| formula | symmetry | functional | calculated VBM–CBM gap [eV] |
|---|---|---|---|
| LuRh3 | P6_3/mmc | DFT (r2SCAN) | 0.00 |
| CsBr2F | Pmc2_1 | DFT (r2SCAN) | 2.58 |